* Cu2SnS3 [Cmc21]: MACE-MPA-0+D3(BJ) (machine-learned potential) enthalpy of formation -0.40 eV atom⁻¹; vs expt.: Cu2SnS3 (phase not stated): formation enthalpy = -263.79 kJ/mol (298 K, from measured reaction enthalpy plus reference data)
* V3C [Pmmn], neutral C interstitial, 32-atom cell: DFT-HSE06 density of states within about 0.4 eV of the Fermi energy 0.379 states/eV per atom
* W2MoAl [Ama2], V substituting for Mo, 1 in 8: DFT-r2SCAN density of states within about 0.4 eV of the Fermi energy 0.372 states/eV per atom
* (11-20) trigonal InSnSb surface [#156], t_film = 10.7 Å: DFT-PBEsol surface energy γ 0.48 J m⁻²
* Cs2In2As2O [C2/m], (010) surface, 4.3 Å film: AM05 (remark: doubtful: it includes the strain energy of another functional's geometry) surface energy γ 0.39 J m⁻²
* BiAs3S6 [P21/m], Sb substituting for S (site 1 of 6), 1 in 24: HSE06+D3(BJ) theoretical maximum gap around the Fermi energy 0.870 eV, theoretical energy gap between occupied and unoccupied states 0.000 eV
* monoclinic Mo3S5Te [#8], 2D sheet, 1 layer thick: rVV10 (remark: doubtful) IP 5.38 eV
* monoclinic NbWMoSe6 [#8], 2D sheet, 1 layer thick: HSE06+D3(BJ) theoretical E_gap 0.00 eV
* orthorhombic AgCu2Al4 [#42]: HSE12s average volume per atom 15.1 Å³ per atom
* (001) monoclinic Sc3Hf2N4 surface [#12], t_film = 6.7 Å: DFT-HSE06 (remark: doubtful: it includes the strain energy of another functional's geometry) surface energy γ 2.16 J m⁻²
* orthorhombic BaTiO3, neutral Ti antisite on the Ba site, periodic cell with 30 atoms: DFT-PBEsol (remark: doubtful: the moment doesn't fit the electron count, so bands are partly filled on this k-mesh) total magnetic moment per cell 1.123 μ_B, maximum site-projected spin moment 0.342 μ_B
* Mn3Al9Si [P63/mmc], Pb substituting for Al (13-fold site), 1 in 18: DFT-r2SCAN maximum site-projected spin moment 2.143 μ_B